Simulation summary

| formula | space group | method | surface energy [J/m²] | work function [eV] |
|---|---|---|---|---|
| KNa2Ni2N2 | Cmmm | r2SCAN+rVV10, for its lowest face | 0.44 | 1.98 |